Computed values

When As1 B3 N2 (space group P3m1, trigonal) (at 2 gigapascals) is calculated with r²SCAN, the volumetric change is -0.840 %. When Ge1 Mg2 O6 Ti1 (space group C2/m, monoclinic) (lattice fixed to that of Mg2SiGeO6) is calculated with r²SCAN+D3(BJ)-ATM, the theoretical bandgap is 2.4 eV. We ran r²SCAN on Au1 La1 Si1 (space group Pmma, orthorhombic) and found that its average DOS within approximately ±0.2 eV of the Fermi level is 0.595 states/eV per atom, its free-carrier plasma energy averaged over all directions is 3.867 eV and its (ρλ)_avg over directions is 16.96 10⁻¹⁶ Ω m². When Au1 Cu1 Pt2 (space group I4/mmm, tetragonal) is calculated with PBEsol, the elastic stiffness c13 is 195.9 GPa, the elastic stiffness c33 is 270.4 GPa, the elastic stiffness c44 is 62.84 GPa, the free-carrier plasma energy averaged over all directions is 5.853 eV, the unscreened plasma energy in the basal plane is 5.839 eV and the bare c-axis plasma frequency ωp,c is 5.883 eV. We ran r²SCAN+SOC on Ga2 In1 Si1 (space group Pmmm, orthorhombic) and found that its theoretical bandgap is 0.0 eV. We ran r²SCAN on ordered PbSi1.5Ge1.5 (space group Cm, monoclinic) and found that its ω_max(Γ) of the simulation cell is 394.1 cm-1 and its E_mix (ref. PbSi3 and PbGe3, both C2/m) is 12.86 meV atom⁻¹. When C1 Sc1 Y1 (space group P2/m, monoclinic) is calculated with HSE06, the average DOS within approximately ±0.2 eV of the Fermi level is 0.451 states/eV per atom, the GH is 41.33 GPa, the Young's modulus (Voigt–Reuss–Hill average) is 105.2 GPa, the Poisson's ratio (Voigt–Reuss–Hill average) is 0.273, the polycrystalline longitudinal sound velocity is 5.773 km/s and the transverse wave speed cT in a polycrystalline solid is 3.225 km/s. We ran PBEsol+DMFT on BaRh2GaAs (space group I4mm) (+1% biaxial strain in the (100) plane) and found that its theoretical bandgap is 0.0 eV. When Ge1 N1 V2 (space group P6_3/mmc, hexagonal) is calculated with PBEsol, the average DOS within approximately ±0.2 eV of the Fermi level is 0.863 states/eV per atom, the GH is 95.41 GPa, the Young's modulus (Voigt–Reuss–Hill average) is 248.4 GPa, the elastic stiffness c11 is 303.8 GPa, the elastic stiffness c12 is 157.4 GPa and the elastic stiffness c13 is 159.1 GPa. We ran r²SCAN on TiPtSi (space group Pnma) and found that its GH is 104.6 GPa, its Young's modulus (Voigt–Reuss–Hill average) is 268.1 GPa, its Poisson's ratio (Voigt–Reuss–Hill average) is 0.281, its polycrystalline longitudinal sound velocity is 5.818 km/s, its transverse wave speed cT in a polycrystalline solid is 3.210 km/s and its Debye temperature from elastic constants is 434.0 K. We ran rigid-ion Morse (force field) on ordered Ge0.5Si0.5O2 (space group Cmmm, orthorhombic) (at 9 gigapascals) and found that its atomic volume is 9 Å^3/atom. When MgAs2 (space group I4122) is calculated with LDA, the conduction-band effective mass is 0.12 m_e. We ran PBEsol on Au3 Cs1 P2 Rb2 (space group R-3m, rhombohedral) and found that its elastic stiffness c13 is 20.70 GPa, its elastic stiffness c33 is 52.70 GPa, its elastic stiffness c44 is 10.70 GPa, its Poisson's ratio (Voigt–Reuss–Hill average) is 0.323, its polycrystalline longitudinal sound velocity is 2.300 km/s and its transverse wave speed cT in a polycrystalline solid is 1.175 km/s. When Ba1 Hf1 La2 O6 (space group R3, rhombohedral) is calculated with r²SCAN+D3(BJ), the mean electronic dielectric constant ε∞ is 4.071, the n_avg (long-wavelength limit, mean over directions) is 2.018 and the signed birefringence (nε − nω) is -0.065. When Hf2 Sc1 Zr2 (space group C2/m, monoclinic) is calculated with PBEsol, the average DOS within approximately ±0.4 eV of the Fermi level is 1.387 states/eV per atom, the GH is 38.68 GPa, the Young's modulus (Voigt–Reuss–Hill average) is 101.7 GPa, the ω_max(Γ) of the simulation cell is 200.7 cm-1, the E_mix (ref. ScZr4 and ScHf4, both I4/m) is -0.625 meV atom⁻¹ and the Poisson's ratio (Voigt–Reuss–Hill average) is 0.314. When Al2 Mg6 N1 (space group Fm-3m, cubic) is calculated with HSE06, the atomic volume is 18 Å^3/atom. We ran evGW0@r²SCAN on Mo1 O8 V2 (space group Cmm2, orthorhombic) (uniaxial [010] strain of -1.5%) and found that its theoretical smallest valence-to-conduction band gap at the same k-point is 3.007 eV. When tetragonal WO3 (space group P4/ncc, tetragonal) (uniaxial [110] strain of -3%) is calculated with PBEsol, the energy relative to the unstrained structure is 9.317 meV atom⁻¹ and the stress along the uniaxial loading direction (positive for tension) is -7.956 GPa. We ran r²SCAN-L on Bi1 K2 Na1 (space group P6_3/mmc, hexagonal) and found that its atomic volume is 39 Å^3/atom. We ran HSE06 on Cu3 Li1 (space group Pmm2, orthorhombic) (lattice fixed to that of PdCu3) and found that its theoretical bandgap is 0.0 eV. When Y2NiN2 (space group I4/mmm) is calculated with OFR2 (remark: doubtful: it includes the strain energy of another functional's geometry), the E_form is -1.5 eV/atom. When CsRbThPbS4 (space group P2/m) is calculated with B1WC, the theoretical smallest valence-to-conduction band gap at the same k-point is 2.952 eV. We ran PBEsol+D3(BJ) on Ba2 Hf1 Se4 (space group I4/mmm, tetragonal) (under biaxial strain of +0.5% in the (001) plane) (remark: without LO-TO splitting) and found that its highest Γ-point phonon frequency is 253 cm-1. We ran r²SCAN on BaSb2O6 (space group C2/m) and found that its E_form is -1.9 eV/atom. When In3Ga3Sb2P4 (space group Cm) (-1.6% biaxial strain in the (001) plane) is calculated with CHGNet 0.3.0+D3(BJ) (machine-learned potential), the energy relative to the unstrained structure is 1.548 meV atom⁻¹ and the average in-plane stress (tensile positive) is -0.623 GPa. We ran TPSS on Pd1 Y1 (space group Cmcm, orthorhombic) (uniaxial [010] strain of +2.4%) and found that its theoretical bandgap is 0.0 eV. We ran PET-MAD-S 1.6 (machine-learned potential) on BaAlGaPo4 (space group I222) and found that its GH is 13.36 GPa, its Young's modulus (Voigt–Reuss–Hill average) is 33.40 GPa, its ω_max(Γ) of the simulation cell is 301.5 cm-1, its E_mix (ref. BaAl2Po4 and BaGa2Po4, both I422) is 1.537 meV atom⁻¹, its Poisson's ratio (Voigt–Reuss–Hill average) is 0.250 and its polycrystalline longitudinal sound velocity is 2.463 km/s. When Au1 Ca1 Pt2 Y2 (space group I4mm, tetragonal) is calculated with r²SCAN, the E_form is -1.1 eV/atom. We ran AM05+U on Cu3NbSe3Te (space group R3m) and found that its conduction-band effective mass is 0.98 m_e. We ran rVV10 on Al1 Br1 Cl1 I1 (space group P2_1/m, monoclinic) (remark: without LO-TO splitting) and found that its highest Γ-point phonon frequency is 516 cm-1. When ordered WGe0.5Si1.5 (space group P4mm, tetragonal) is calculated with HSE06, the atomic volume is 14 Å^3/atom. When Cu2 Na4 P1 Sb1 (space group Amm2, orthorhombic) is calculated with LDA, the directional harmonic mean hole mass ⟨1/mh*⟩⁻¹ is 0.459 m_e.